{"compound": "ordered AlP0.5As0.5", "space_group": "R3m", "method": "GW (G0W0@PBEsol)", "theoretical energy band gap [eV]": 2.0}